(001)-oriented GeTeCl2 surface [No. 52] by DFT-r2SCAN (remark: on (001), nearest to Cl and Ge) => r2SCAN activation energy for H2 dissociation from the gas phase 2.078 eV, ETS(H2 dissociation, r²SCAN) 2.08 eV
(301)-oriented Ag8Se surface [No. 139] by DFT-r2SCAN (remark: on (301), next to Ag and Se) => r2SCAN activation energy for H2 dissociation from the gas phase 0.865 eV, ETS(H2 dissociation, r²SCAN) 0.87 eV, adsorption energy ΔE_ads of H2 dissociated into neighboring fragments, calculated with r2SCAN 0.47 eV
(100)-oriented K7Al2Sb5 surface [No. 11] by DFT-r2SCAN (remark: on (100), next to K and Sb) => r2SCAN activation energy for H2 dissociation from the gas phase 0.41 eV, r2SCAN H2* dissociation barrier 0.47 eV, ETS(H2 dissociation, r²SCAN) 0.41 eV, adsorption energy ΔE_ads of H2 dissociated into neighboring fragments, calculated with r2SCAN 0.32 eV
(101)-oriented chalcopyrite AuInTe2 surface by DFT-r2SCAN (remark: on the Au side of (101), next to Au) => r2SCAN activation energy for H2 dissociation from the gas phase 0.805 eV, ETS(H2 dissociation, r²SCAN) 0.80 eV, adsorption energy ΔE_ads of H2 dissociated into neighboring fragments, calculated with r2SCAN 0.63 eV